Calculated properties

1. Mn₂CuCsS₃ (Fmmm): PBE density 3.88 g/cm^3, energy relative to competing phases -27 meV/atom, cohesive energy of the solid 3.81 eV atom⁻¹